Simulation summary

Hf2ZrSnSe4S4 (C2/m); vdW-DF (remark: doubtful: it includes the strain energy of another functional's geometry); energy of mixing ΔE_mix (reference states: Hf2ZrSnSe8 and Hf2ZrSnS8, both in space group C2/m) 12.07 meV atom⁻¹
Hf2ZrSnSe2S6 (Cm); vdW-DF (remark: doubtful: it includes the strain energy of another functional's geometry); energy of mixing ΔE_mix (reference states: Hf2ZrSnSe8 and Hf2ZrSnS8, both in space group C2/m) 3.574 meV atom⁻¹